Calculated properties

[HSE06] CaZrGe2O7 (C2): calculated band gap = 6.00 eV
[HSE06] Cs2AgP (Cmcm): calculated band gap = 1.58 eV
[r2SCAN] Cu6Au12Ge (R-3): calculated band gap = 0.00 eV
[r2SCAN] Ag5BiS6 (C2/m): calculated band gap = 0.00 eV
[HSE06] Ac2MgIrO6 (P21/c): calculated band gap = 1.24 eV
[HSE06] NiP2TeO8 (P21/m): calculated band gap = 4.98 eV
[HSE06] MgMnF4 (C2/c): calculated band gap = 5.60 eV
[HSE06] Tl3PbMn2Cl9 (P-3m1): calculated band gap = 4.30 eV
[HSE06] CsAg2I3 (Pnma): calculated band gap = 3.36 eV
[HSE06] CuNpF6 (P-1): calculated band gap = 3.67 eV
[r2SCAN] metascolecite (CaAl2Si3O10·2H2O): calculated band gap = 5.64 eV
[HSE06] BaCe2PdS5 (I4/mcm): calculated band gap = 0.39 eV